Simulation summary

crystal; symmetry; case; method; remark; result
Ta2Si (ditantalum silicide); I4/mcm; -; MACE-MPA-0 (machine-learned potential); without LO-TO splitting; highest Γ-point phonon frequency 377 cm-1
TlRu2Sc3; P4/mmm; -; r2SCAN+SOC; -; density of states N(E) averaged over approximately E_F ± 0.4 eV 0.425 states/eV per atom
CrSi2 (chromium disilicide); P4/mmm; -; DFT-PBEsol; not the ground state; softest optical mode frequency at q = 0 (negative if unstable) 208.5 cm-1
tetragonal copper nitroprusside (CuFeC5N6O); -; +2.4% (001) biaxial strain; DFT-HSE06; -; "lattice parameter a 7.273 Å; c lattice constant 10.96 Å; theoretical density 1.601 g/cm^3; mean nearest-neighbor separation 1.246 Å; distance from N to its farthest first-shell neighbor 1.154 Å; ε_zz (z normal to the (001) plane) -0.663 %"